Simulation summary

With r2SCAN meta-GGA, we obtain for the Zr_Ta defect (site 2 of 2) in triclinic BiO₄Ta (1-in-4 replacement) a total magnetic moment per cell of 1 Bohr magnetons and a largest on-site spin moment of 0.210 Bohr magnetons.
With EV93, we obtain for the Se_Br defect in trigonal BrCl₂Cs₃ (space group P3̄m1) (1-in-4 replacement) a total magnetic moment per cell of 1.009 Bohr magnetons and a largest on-site spin moment of 0.520 Bohr magnetons.
With DFT (PBEsol), we obtain for the La_Sr defect in cubic O₃SiSr (space group Pm3̄m) (1-in-8 replacement) (remark: doubtful) a total magnetic moment per cell of 0.406 Bohr magnetons and a largest on-site spin moment of 0.023 Bohr magnetons.
Calculations on the C_N× defect in monoclinic AgCNO (space group P2₁/m) (32-site supercell) with vdW-DF-cx yield a total magnetic moment per cell of 1 Bohr magnetons and a largest on-site spin moment of 0.384 Bohr magnetons.
With r2SCAN+rVV10, we obtain for the Cu_Zn defect (site 1 of 2) in rhombohedral CaO₆TeZn₂ (space group R3) (1-in-8 replacement) a total magnetic moment per cell of 1 Bohr magnetons and a largest on-site spin moment of 0.685 Bohr magnetons.
Calculations on K substituting for Sr in brownmillerite Sr2In2O5 (space group Ima2) (12.5% K) with r2SCAN+D4 (remark: doubtful: the moment doesn't fit the electron count, so bands are partly filled on this k-mesh) yield a total magnetic moment per cell of 0.667 Bohr magnetons and a largest on-site spin moment of 0.109 Bohr magnetons.
Calculations on the Fe_Si defect in tetragonal Ba₃O₅Si (space group I4/mcm) (1-in-4 replacement) with r2SCAN+rVV10 yield a total magnetic moment per cell of 4 Bohr magnetons and a largest on-site spin moment of 3.011 Bohr magnetons.
Calculations on the Ta_Mo defect (site 1 of 2) in rhombohedral Mg₃MoO₆ (space group R3̄) (1-in-4 replacement) with r2SCAN meta-GGA yield a total magnetic moment per cell of 1 Bohr magnetons and a largest on-site spin moment of 0.079 Bohr magnetons.
With rVV10, we obtain for a neutral Cu vacancy in CuInHf2O6 (space group R3) (70-atom cell) a total magnetic moment per cell of 1 Bohr magnetons and a largest on-site spin moment of 0.148 Bohr magnetons.
With r2SCAN meta-GGA, we obtain for La substituting for Sc in Sc3MoO6 (space group R-3) (1 in 12) a total magnetic moment per cell of 12 Bohr magnetons and a largest on-site spin moment of 1.868 Bohr magnetons.
Calculations on the Ru_Nb defect in fergusonite LaNbO₄ (12.5% Ru-doped) with r2SCAN meta-GGA yield a total magnetic moment per cell of 1 Bohr magnetons and a largest on-site spin moment of 0.540 Bohr magnetons.
Calculations on the Cs_K defect (12-fold site) in tetragonal CrK₃O₈ (space group I4̄2m) (1-in-6 replacement) with DFT (PBEsol) yield a total magnetic moment per cell of 2 Bohr magnetons and a largest on-site spin moment of 0.983 Bohr magnetons.
Calculations on a neutral Se-on-Hg antisite (next to 4 Te) in Hg2ZnSeTe2 (space group P3m1) (24-atom cell) with DFT (PBEsol) yield a total magnetic moment per cell of 1.969 Bohr magnetons and a largest on-site spin moment of 0.520 Bohr magnetons.
With HSE06 hybrid DFT, we obtain for Al substituting for Mn in PbMn2O6 (space group P-31m) (1 in 6) (remark: not the ground state) a total magnetic moment per cell of 14 Bohr magnetons and a largest on-site spin moment of 2.880 Bohr magnetons.
Calculations on the Oᵢ× defect in tetragonal C₄HgN₄Rb₂ (space group I4₁/amd) (44-site supercell) with r2SCAN meta-GGA yield a total magnetic moment per cell of 2 Bohr magnetons and a largest on-site spin moment of 1.720 Bohr magnetons.
With DFT-LDA, we obtain for the Ge_Mo defect in 2H-MoTe₂ (1-in-8 replacement) (remark: doubtful: the moment doesn't fit the electron count, so bands are partly filled on this k-mesh) a total magnetic moment per cell of 1 Bohr magnetons and a largest on-site spin moment of 0.260 Bohr magnetons.
With r2SCAN+D3(BJ)-ATM, we obtain for the Ti_Al defect (next to 1 As and 3 Sb) in trigonal Al₄AsPSb₂ (space group P3m1) (1-in-36 replacement) a total magnetic moment per cell of 1 Bohr magnetons and a largest on-site spin moment of 0.862 Bohr magnetons.
Calculations on the Ir_Mg defect in cubic Mg₂O₄Si (space group Fd3̄m) (1-in-8 replacement) with r2SCAN+rVV10 yield a total magnetic moment per cell of 1 Bohr magnetons and a largest on-site spin moment of 0.677 Bohr magnetons.
With DFT-LDA, we obtain for the V_Zn× defect (site 2 of 3) in 6H-SZn (space group P6₃mc) (36-site supercell) (remark: doubtful) a total magnetic moment per cell of 0.000 Bohr magnetons.
Calculations on the V_Li× defect in monoclinic K₂Li₂O₄Pb (space group C2/m) (27-site supercell) with DFT-LDA yield a total magnetic moment per cell of 1 Bohr magnetons and a largest on-site spin moment of 0.418 Bohr magnetons.
With r2SCAN meta-GGA, we obtain for a neutral Nb interstitial in Lu2AlNbO7 (space group Cm) (33-atom cell) a total magnetic moment per cell of 1 Bohr magnetons and a largest on-site spin moment of 0.272 Bohr magnetons.
Calculations on a substitutional vanadium impurity at the hafnium site (next to 3 S and 3 Se) in trigonal Hf₂SSe₃ (space group P3m1) (1-in-8 replacement) with rev-vdW-DF2 (remark: doubtful: the moment doesn't fit the electron count, so bands are partly filled on this k-mesh) yield a total magnetic moment per cell of 1.152 Bohr magnetons and a largest on-site spin moment of 1.239 Bohr magnetons.
Calculations on the V_N× defect (next to 1 Ge and 3 Zr) in orthorhombic Ge₂N₈SiZr₃ (space group Imm2) (28-site supercell) with TM (remark: doubtful: the moment doesn't fit the electron count, so bands are partly filled on this k-mesh) yield a total magnetic moment per cell of 0.583 Bohr magnetons and a largest on-site spin moment of 0.094 Bohr magnetons.
Calculations on Hg substituting for Cu in CaCu2O4 (space group Pmna) (1 in 8) with r2SCAN meta-GGA yield a total magnetic moment per cell of 1 Bohr magnetons and a largest on-site spin moment of 0.197 Bohr magnetons.